Calculated properties

## wolframite-type ScTaO4, tantalum-on-scandium antisite
r2SCAN with HSE06 band edges results
transition level ε(-1/-2) measured from the VBM: 5.46 eV
transition level ε(-1/-2) measured down from the CBM: 0.35 eV